Calculated properties

Formula, Space group, Functional, Result
V₃FeRh₄, Pmc2₁, r2SCAN, "electrons per atom (filled shells, V 3d) 3.8; band centre from the Fermi level (filled shells, V 3d) -2.44 eV; electrons per atom (filled shells, Fe 3d) 6.5; band centre from the Fermi level (filled shells, Fe 3d) -3.52 eV; electrons per atom (filled shells, Rh 4d) 8.3; band centre from the Fermi level (filled shells, Rh 4d) -3.41 eV"
Cr3AsN, I4/mcm, r2SCAN, "electrons per atom (filled shells, N 2p) 4.2; band centre from the Fermi level (filled shells, N 2p) -5.92 eV"
SnSe₂, Fd3̄m, r²SCAN+rVV10, "electrons per atom (filled shells, Sn 5s) 1.3; band centre from the valence band top (filled shells, Sn 5s) -7.42 eV; electrons per atom (filled shells, Sn 5p) 2.1; electrons per atom (filled shells, Se 4p) 4.4; band centre from the valence band top (filled shells, Se 4p) -1.97 eV"
Li₂Ti₂NiPdGa₂, P4̄m2, r2SCAN, "electrons per atom (filled shells, Ga 4s) 1.2; band centre from the valence band top (filled shells, Ga 4s) -6.75 eV; electrons per atom (filled shells, Ga 4p) 2.9; band centre from the valence band top (filled shells, Ga 4p) -2.35 eV"
elpasolite Rb₂NaBiF₆, -, r2SCAN, "electrons per atom (filled shells, F 2p) 5.7; band centre from the valence band top (filled shells, F 2p) -2.66 eV"
ordered Mg₁.₅Zn₄.₅Al, Immm, r2SCAN, "electrons per atom (filled shells, Zn 3d) 10; band centre from the Fermi level (filled shells, Zn 3d) -7.83 eV; electrons per atom (filled shells, Al 3p) 3.5; band centre from the Fermi level (filled shells, Al 3p) -3.79 eV"
Cs₂RbPb₂Cl₇, I4/mmm, r²SCAN+rVV10, "electrons per atom (filled shells, Cs 5p) 6.0; band centre from the valence band top (filled shells, Cs 5p) -7.88 eV; electrons per atom (filled shells, Rb 4p) 6.0; band centre from the valence band top (filled shells, Rb 4p) -10.76 eV; electrons per atom (filled shells, Pb 6s) 1.9; band centre from the valence band top (filled shells, Pb 6s) -6.53 eV"
C₆H₂₂B₁₀Ge₂, P2/c, r²SCAN+rVV10, "electrons per atom (filled shells, C 2p) 3.4; band centre from the valence band top (filled shells, C 2p) -3.76 eV; electrons per atom (filled shells, H 1s) 0.8; band centre from the valence band top (filled shells, H 1s) -4.00 eV"